Simulation summary

DFT-HSE06 run on monoclinic HfO₂ in P2₁/c, pair made of an interstitial copper atom and a calcium atom occupying a hafnium lattice site (Cuᵢ–Ca_Hf) finished: pair binding energy (Ca_Hf⁻¹ + Cuᵢ⁺² -> (Ca_Hf–Cuᵢ)⁺¹, positive if bound) = 1.59 eV, pair binding energy (Ca_Hf⁻² + Cuᵢ⁺² -> (Ca_Hf–Cuᵢ)⁰, positive if bound) = 1.40 eV, pair binding energy (Ca_Hf⁻² + Cuᵢ⁺¹ -> (Ca_Hf–Cuᵢ)⁻¹, positive if bound) = 0.78 eV, pair binding energy (Ca_Hf⁻² + Cuᵢ⁻¹ -> (Ca_Hf–Cuᵢ)⁻³, positive if bound) = 0.11 eV